Computed values

rev-vdW-DF2 run on SiH2F* → SiH2* + F* on Si-terminated HfSi(210) (b < c < a) finished: breaking F-Si bond distance at the TS = 2.25 Å, magnitude of the imaginary vibrational wavenumber at the saddle point, slab kept rigid = 189 cm-1, Q_ads^TS (Bader, net) = -0.88 e, ZPE correction to the forward barrier = -0.05 eV
rev-vdW-DF2 run on fluorine loss from adsorbed SiH2F2 (SiH2F2* → SiH2F* + F*) on the Ni/Si-terminated NiSi(010) slab with bulk axes b < a < c finished: breaking F-Si bond distance at the TS = 2.26 Å, magnitude of the imaginary vibrational wavenumber at the saddle point, slab kept rigid = 182 cm-1, Q_ads^TS (Bader, net) = -0.51 e, ZPE correction to the forward barrier = -0.06 eV